Calculations on rubidium thioarsenate (I-43m, no. 217) with r2SCAN+rVV10 shifted to the HSE06 gap yield a n_∞ of 1.94, an ε_∞ of 3.76, a n at 589 nm of 2.01, an Abbe's number of 19, a direct absorption edge (α = 1 μm⁻¹) of 3.85 eV and a calculated E_onset − E_g of 0.51 eV.